First-principles data

Crystal	System	Theory	Mean Bader charge of Er [e]	Mean Bader charge of Hf [e]	Mean Bader charge of O [e]
Pca2₁ HfO2 with 6.25% Er on cation sites, compensated by vacancies on 1.56% of O sites	(001)-oriented film at -2% biaxial strain, single Hf30Er2O63 special quasirandom structure	r2SCAN+rVV10	2.19	2.72	-1.37